crystal; space group; system; theory; remark; result
Ga4NAs2Sb; Fmm2, orthorhombic; -; r²SCAN; -; orientationally averaged effective hole mass (harmonic average) 0.146 m_0
Cu2CdI4; Fmm2, orthorhombic; -; r²SCAN; -; orientationally averaged effective hole mass (harmonic average) 0.672 m_0
Fr2ScAgCl6; Fm-3m, cubic; -; MS1; -; orientationally averaged effective hole mass (harmonic average) 1.071 m_0
Al4PAs2Sb; I-42m, tetragonal; -; r²SCAN; -; orientationally averaged effective hole mass (harmonic average) 0.321 m_0
NaLi2WO3F3; R3, rhombohedral; -; PBEsol; -; "orientationally averaged effective hole mass (harmonic average) 3.960 m_0; arithmetic mean of the Voigt and Reuss shear moduli 31.15 GPa; aggregate Young's modulus Y (VRH) 78.49 GPa; C11 105.0 GPa; C12 35.51 GPa; C13 28.36 GPa"
HfPtS3Se; Pm, monoclinic; freestanding sheet, 1 layer; r2SCAN+D3(BJ); -; orientationally averaged effective hole mass (harmonic average) 0.773 m_0
CaGa2SnO6; R-3, rhombohedral; -; PBEsol; doubtful; orientationally averaged effective hole mass (harmonic average) 1.875 m_0
LaH2I; R-3m; -; rVV10; -; "orientationally averaged effective hole mass (harmonic average) 2.560 m_0; arithmetic mean of the Voigt and Reuss shear moduli 20.44 GPa; aggregate Young's modulus Y (VRH) 51.29 GPa; C11 97.25 GPa; C12 27.06 GPa"